| Compound | Case | Method | Remark | Log10 of the reaction probability per collision from the gas (300 °C, if the layer doesn't block it) |
|---|---|---|---|---|
| reaction Ru(acac)2(CO)2* → Ru(acac)2(CO)* + CO* on Ru(10-15) precovered with 5.9 CO per nm² | 1.69 nm² cell, acac: acetylacetonate | harmonic transition-state theory on optB88-vdW//rev-vdW-DF2 | the same calculation in rev-vdW-DF2 missed its lab check on clean surfaces' barriers; any barrier to entering the layer is left out; may be too fast, as any rise to the separated fragments isn't counted | 0.0 |
| the reaction RhCp(CO)2* → Rh(cyclo[CCHCHCHCH])(CO)2* + H* on Rh(211) precovered with 7.9 NH per nm² | 1.78 nm² cell | harmonic transition-state theory on optB88-vdW//rev-vdW-DF2 | the same calculation in rev-vdW-DF2 missed its lab check on clean surfaces' barriers; the barrier may be too low, as DFT didn't follow the whole path; DFT didn't follow the whole path; the saddle is mainly another motion than the bond's breaking; may be too fast, as any rise to the separated fragments isn't counted | 0.0 |
| elementary step Mo(C6H6)2(ads) → Mo(cyclo[CCHCHCHCHCH])(C6H6)(ads) + H(ads) on Mo(110) precovered with 9.1 CO nm⁻² | surface cell area 1.75 nm² | harmonic transition-state theory on RPBE//rev-vdW-DF2 | the barrier may be too low, as DFT didn't follow the whole path; any barrier to entering the layer is left out; DFT didn't follow the whole path; may be too fast, as any rise to the separated fragments isn't counted | -17.5 |